First-principles data

clean anatase TiO2(101), Al atom (bonded to O and 2 C, and to O of the surface) of intact adsorbed AlMe2(OiPr), coverage 0.86 × 10¹⁴ cm⁻² | r2SCAN+rVV10 | interatomic distance between bonded Al and O atoms: 1.88 Å | smallest bond length d(Al–C): 1.96 Å | length of the longest aluminum–carbon bond: 1.98 Å | r(Al_ads–O_surf): 1.86 Å | height h above the top non-H atom of the adsorbate-free slab: 1.5 Å